Task: estimate the r2SCAN+rVV10 result for the reaction Mo(MeCp)(CO)2(NO) → O* + C8H7MoNO2* (Mo(MeCp)(CO)2(NO) = dicarbonyl(methylcyclopentadienyl)(nitrosyl)molybdenum) at a full inhibitor layer of aniline (bound by aniline → C6H6N* + ½ H2; 4.5 per nm²) on bare TiN(100) (1.78 nm² cell) (remark: not checked against measurements; from a constrained structure, not a true saddle; its electronic state is in doubt).
Answer: energy barrier with respect to the adsorbed state 3.47 eV

Task: estimate the optB88-vdW//r2SCAN+rVV10 result for the reaction Si-H* + RuCp2 → Si-Ru(C5H5)* + CpH (RuCp2 = bis(cyclopentadienyl)ruthenium) on (110)-oriented silicon terminated with one hydrogen per topmost surface atom (1.25 nm² cell) (remark: r2SCAN+rVV10 missed its lab check on barriers).
Answer: energy barrier with respect to the adsorbed state 2.23 eV and energy of the transition state with respect to the separated reactants 1.68 eV